Simulation summary

1. V2OBr4 in C2/m, #12: r2SCAN+U+rVV10 theoretical electronic band gap 1.01 eV
2. Li4TiGe3B4O16 in P2, #3: DFT-r2SCAN theoretical electronic band gap 4.64 eV
3. CsSbAsF7 in P1, #1: DFT-r2SCAN theoretical electronic band gap 5.04 eV
4. M-fergusonite terbium niobate: DFT-HSE06 (remark: 4f levels left out) theoretical electronic band gap 5.25 eV